| formula | space group | method | transparency bandwidth above the lowest plasmon energy [eV] | hyperbolic bandwidth [eV] | CIELAB chroma | L* value | colour coordinate a* | CIELAB b* |
|---|---|---|---|---|---|---|---|---|
| Hf3SrS6 | C2/m | r2SCAN+rVV10 | 1.02 | 1.11 | 23 | 45 | 2 | -23 |